diamond cubic Si [Fd-3m], Zn on Si's site next to a vacancy of Si, in its lowest form at each charge
functional: HSE06
remark: the spin is unsure; it may have changed its form; a charge isn't stable at this strain
transition level above the valence band top at -2% biaxial strain in the (001) plane in the most favourable orientation (-1/-2): 0.943 eV